DFT results

With r²SCAN, we obtain for HfTaVSi6 (P2) a density of states within about 0.2 eV of the Fermi energy of 0.248 states/eV per atom. With r²SCAN, we obtain for Be4SeO3 (P-43m) an effective mass of electrons of 0.44 m0. With LDA, we obtain for Pt2CdCu (P4mm) a formation enthalpy of -0.10 eV per atom. With rev-vdW-DF2, we obtain for GeTe (Cmcm) a density of states within about 0.2 eV of the Fermi energy of 0.268 states/eV per atom and a ⟨v_F⟩ of 4.655 10⁵ m/s.